Calculated properties

[LDA] 2D GeS (monolayer, SnS prototype), at -2% biaxial strain, in a form that is relaxed from a start with the two planes slid opposite ways, and the metals close together between the chalcogens, on the polar form's lattice (remark: not checked against measurements; the gap closes, so it's sensitive to the k-mesh): E_tot w.r.t. the polar form = 130.09 meV per 4-atom cell
[r2SCAN] SnS-type monolayer SiGeS2 with Si and S in the upper half and Ge and S in the lower half, nonpolar reference, fully relaxed (remark: not checked against measurements; the gap closes away from the polar form, so it's sensitive to the k-mesh): E_tot w.r.t. the polar form = 450.46 meV per 4-atom cell
[r2SCAN] Janus monolayer of SnS-type Ge2STe with the GeS half above and the GeTe half below, nonpolar reference, at the polar phase's lattice (remark: not checked against measurements; the gap closes away from the polar form, so it's sensitive to the k-mesh): E_tot w.r.t. the polar form = 709.82 meV per 4-atom cell
[r²SCAN+rVV10] an SnS-type monolayer of SnSiSe2 (Si and Se above, Sn and Se below), in a form with the polar displacement along the diagonal, on its own relaxed lattice (remark: not checked against measurements; the gap closes away from the polar form, so it's sensitive to the k-mesh): E_tot w.r.t. the polar form = 106.72 meV per 4-atom cell
[LDA] 2D SnGeSeTe sheet with the SnS prototype structure, Ge and Se on the upper face and Sn and Te on the lower face, diagonal-polar structure, own optimized cell (remark: not checked against measurements; the gap closes away from the polar form, so it's sensitive to the k-mesh): E_tot w.r.t. the polar form = 27.68 meV per 4-atom cell
[r²SCAN+rVV10] an SnS-type monolayer of PbGeTe2 (Ge and Te above, Pb and Te below), in a form with the polar displacement along the diagonal, on its own relaxed lattice (remark: not checked against measurements): E_tot w.r.t. the polar form = 24.96 meV per 4-atom cell
[r²SCAN+rVV10] 2D SiTe (monolayer, SnS prototype), energy minimum from a 3 × 1 cell search, on the polar lattice, sym. P1 (remark: not checked against measurements; the gap closes away from the polar form, so it's sensitive to the k-mesh; the gap closes, so it's sensitive to the k-mesh; only roughly relaxed, and may have returned to the polar or another known form): E_tot w.r.t. the polar form = -58.00 meV per 4-atom cell
[r²SCAN+rVV10] Janus monolayer of SnS-type Pb2SSe with the PbS half above and the PbSe half below, polar distortion turned 90° onto the zigzag axis, polar-phase cell (remark: not checked against measurements): E_tot w.r.t. the polar form = 1.48 meV per 4-atom cell